First-principles data

We ran PBEsol+D3 on Ag4AlGa3S8 (space group C2) (remark: doubtful: it includes the strain energy of another functional's geometry) and found that its mixing energy relative to AgGaS2 and AgAlS2 in the I-42d structure is 0.746 meV atom⁻¹.